Computed values

- GaAl7N8 (Cm), Fe replacing Al (Fe_Al), ordered alloy, Wyckoff position 2a, coordinated by 4 N at an average distance of 1.90 Å: hybrid DFT (HSE06) (remark: less sure for a partly filled d or f shell; the host's gap may be too narrow; this method missed its lab check) transition level above valence band (+1/0) 0.34 eV, transition level below conduction band (+1/0) 4.89 eV, transition level above valence band (0/-1) 3.25 eV, transition level below conduction band (0/-1) 1.98 eV
- the reaction CH2C(O)CHCO* → CHC(O)CHCO* + H* on Ru(10-11): r2SCAN+rVV10//rev-vdW-DF2 (remark: not checked against measurements) reaction energy (each species adsorbed separately) 0.10 eV
- amorphous indium-gallium oxide (1:1 In:Ga), In atom (bonded to 5 O; 3.51 Å from the defect) at interstitial H (charge -1; as H on metal; nearest metals In at 1.7 Å, In at 2.0 Å, Ga at 3.2 Å, Ga at 3.5 Å and In at 3.5 Å): DFT (r2SCAN) (remark: such values missed their lab check, which had only other elements; a learned potential made the glass; usually not the lowest form at this charge; includes a lasting rearrangement of the glass) quadrupole coupling C_Q of ¹¹⁵In 245 MHz, field-gradient asymmetry η 0.12
- Si (Fd-3m) substitutionally doped with 1.5×10²¹ cm⁻³ Ge (3.12 at.%), periodic neutral impurities, r2SCAN lattice of the undoped host, spin-orbit coupling neglected: HSE06 on r2SCAN geometries (remark: this method missed its lab check) computed change in the band gap on doping (between the host-like band edges) -0.013 eV
- the gas-phase dissociative electron attachment e⁻ + Sn(nBu)Cl3 → SnCl3 + nBu⁻: r2SCAN-D4//ωB97X-D3(BJ) (remark: not checked against measurements) thermochemical threshold energy at 0 K 2.72 eV
- monoclinic Ga2O3, C replacing O (C_O), charge +3, spin 1/2, on the O site with 3 Ga at a mean 1.91 Å, about C1 symmetry, nucleus: Ga with 5 O at 1.88 to 2.04 Å, 2.48 Å from the atom with the most spin: DD-PBE0 on HSE06 geometries (remark: this charge is never the stable one; the isotropic part lacks core polarization) isotropic ⁶⁹Ga hyperfine coupling a -33.6 MHz, axial ⁶⁹Ga hyperfine coupling b (A∥ = a + 2b) 7.25 MHz
- pair of neutral Ir and Bi atoms in vacuum, lowest-lying state found, classical elastic scattering, repulsive part of the interaction, vs. relative kinetic energy: scalar-relativistic PBE0 (remark: not checked against measurements) momentum-transfer cross section (at 100 eV) 6.10 Å², momentum-transfer cross section (at 300 eV) 4.09 Å², momentum-transfer cross section (at 1000 eV) 2.41 Å², momentum-transfer cross section (at 3000 eV) 1.39 Å²
- cyclo[C(CH)CHCHCHCH] adsorbed on Si-terminated PtSi(011) (axes b < a < c): rev-vdW-DF2 net Bader charge on the adsorbate -1.20 e, work function change on adsorption (one adsorbate per 1.58 nm²) -0.44 eV, highest harmonic wavenumber of the adsorbate 3137 cm-1